When ICl (α, P21/c) is measured, the density is 3.86 g/cm³ (273 K). r²SCAN+D4 predicts that orthorhombic iodine(I) chloride (Aem2, no. 39) has a calculated density of 3.87 g/cc and a signed distance to the hull of all other phases (positive above) of 44 meV atom⁻¹.

r²SCAN+rVV10 gives tetragonal Ca3Tl2Pb7H4 (P4/mmm, no. 123) a calculated density of 8.67 g/cc, a signed distance to the hull of all other phases (positive above) of 56 meV atom⁻¹, a cohesive energy of the solid of 2.97 eV atom⁻¹ and a DOS at E_F of 0.29 per eV per atom.

r²SCAN+D4 gives trigonal MoBTe3 (P-3m1, no. 164) a calculated density of 6.79 g/cc and a signed distance to the hull of all other phases (positive above) of 107 meV atom⁻¹.

r²SCAN predicts that cubic Mg3Hg4Pb (Im-3m, no. 229) has a calculated density of 9.84 g/cc, a cohesive energy of the solid of 1.30 eV atom⁻¹ and a DOS at E_F of 0.451 per eV per atom.

GGA-PBEsol gives rhombohedral PtInAl (R-3m, no. 166) a calculated density of 9.65 g/cc and a DOS at E_F of 0.38 per eV per atom.

Experimentally, GaTeCl (phase not stated) has a density of 4.17 g/cm³. r²SCAN+rVV10 predicts that GaTeCl (P213) has a calculated density of 4.55 g/cc and a cohesive energy of the solid of 3.07 eV atom⁻¹.

Experiment gives BeO (P63mc) a cohesive energy of 1172 kJ/mol (heats of formation). Experiment gives BeO (alpha, hexagonal, P63mc) a density of 3 g/cm³. r²SCAN gives BeO (Pnnm) a calculated density of 3.00 g/cc, a signed distance to the hull of all other phases (positive above) of 12 meV atom⁻¹ and a cohesive energy of the solid of 6.29 eV atom⁻¹.

r²SCAN+rVV10 gives PoSe2 (P-3m1) a calculated density of 6.95 g/cc, a signed distance to the hull of all other phases (positive above) of -83 meV atom⁻¹ and a cohesive energy of the solid of 2.75 eV atom⁻¹.